{"formula": "CoCrS2Br2", "case": "2D sheet, in-plane strain: -1%, biaxial", "xc": "PBE", "magnetic moment per atom [μB/atom]": 0.50}
{"formula": "MoReS3Se", "sg": "#156", "xc": "TPSS", "magnetic moment per atom [μB/atom]": 0.04}
{"formula": "TiPtTe4", "sg": "#10", "xc": "PBE+D3(BJ)", "magnetic moment per atom [μB/atom]": 0.04}
{"formula": "ScCrFeCoO6", "sg": "#146", "case": "sheared by +2.25% between the [1-100] and [0001] axes", "xc": "PBEsol", "magnetic moment per atom [μB/atom]": 0.80}
{"formula": "LiMnAs", "sg": "#129", "xc": "PBE", "magnetic moment per atom [μB/atom]": 0.00}
{"formula": "RuRh3Co2", "sg": "C2/m", "case": "+2.4% biaxial strain in the (001) plane, other dimensions held", "xc": "PBEsol", "magnetic moment per atom [μB/atom]": 0.56}
{"formula": "cobalt rhodium oxide", "sg": "#227", "case": "+2% equibiaxial strain in (001), other strain components zero", "xc": "mBJ", "magnetic moment per atom [μB/atom]": 0.00}
{"formula": "VMoSe3Te", "sg": "#156", "case": "with the lattice vectors of WMoSe3Te", "xc": "r2SCAN", "magnetic moment per atom [μB/atom]": 0.17}
{"formula": "Ce2SbO2", "sg": "#139", "xc": "PBE", "magnetic moment per atom [μB/atom]": 0.19}
{"formula": "lanthanum vanadium trioxide", "sg": "#221", "case": "with the lattice vectors of NdVO3", "xc": "PBEsol", "remark": "doubtful", "magnetic moment per atom [μB/atom]": 0.11}
{"formula": "CdCoF4", "sg": "Cmmm", "case": "spins alternating (010) planes", "xc": "HSE03", "magnetic moment per atom [μB/atom]": 0.00}
{"formula": "TiVI6", "sg": "#162", "xc": "PBE", "magnetic moment per atom [μB/atom]": 0.31}
{"formula": "Sr2HfRuO6", "sg": "#12", "case": "+1.5% equibiaxial strain in (001)", "xc": "MS2", "magnetic moment per atom [μB/atom]": 0.20}
{"formula": "PdNiAg2", "sg": "#47", "case": "+0.8% equibiaxial strain in (010)", "xc": "PBE", "magnetic moment per atom [μB/atom]": 0.12}
{"formula": "KLi2CrO3", "sg": "#62", "xc": "r2SCAN", "magnetic moment per atom [μB/atom]": 0.43}
{"formula": "ZrMoPtSe6", "sg": "R3", "xc": "PW91", "magnetic moment per atom [μB/atom]": 0.22}
{"formula": "MnFeCo3Pt3", "sg": "#99", "xc": "PBE", "magnetic moment per atom [μB/atom]": 1.51}
{"formula": "TiReS2Se2", "sg": "P-6m2", "case": "-2.25% biaxial strain in the (0001) plane", "xc": "LAK", "remark": "doubtful", "magnetic moment per atom [μB/atom]": 0.17}
{"formula": "TiCrCo4", "sg": "F-43m", "case": "-0.75% biaxial strain in the (001) plane", "xc": "PBE", "magnetic moment per atom [μB/atom]": 1.10}
{"formula": "bcc Fe", "sg": "Im-3m", "case": "-1.2% uniaxial strain along [001]", "xc": "PBE", "magnetic moment per atom [μB/atom]": 2.09, "experiment": "unstrained Fe (Im-3m): saturation moment per atom 2.22 μB (ground state)"}
{"formula": "SrFe2Ta2O9", "sg": "#36", "xc": "PBE+U", "magnetic moment per atom [μB/atom]": 0.00}
{"formula": "cesium hexachlororhenate(IV)", "sg": "#225", "xc": "PBE0@PBE", "magnetic moment per atom [μB/atom]": 0.33}
{"formula": "Fe8CN", "sg": "#225", "xc": "LDA", "magnetic moment per atom [μB/atom]": 1.50}
{"formula": "CuZn2O3", "sg": "#156", "case": "P3m1-type order, 17% pairs of dissimilar atoms", "xc": "PBE", "magnetic moment per atom [μB/atom]": 0.11}